DFT results

Task: estimate the r2SCAN+rVV10 result for hexagonal LiScS₂ in P6₃mc, hexagonal (temperature: 300, grain: 20).
Answer: largest eigenvalue of κ_lat (r2SCAN, phonon BTE, T = 300 K) 14.45 W/(m·K), isotopically pure average lattice thermal conductivity at 300 K (r2SCAN, BTE) 11.64 W/(m·K), r2SCAN BTE 4ph share of heat-carrying phonon scattering at T = 300 K 7.8 %, phonon mean free path at 50% cumulative lattice thermal conductivity at 300 K (BTE, r2SCAN) 35.6 nm, a-axis lattice thermal conductivity at 300 K (r2SCAN, phonon BTE) 14.45 W/(m·K) and lattice thermal conductivity along the b axis at 300 K (BTE, r2SCAN) 14.45 W/(m·K)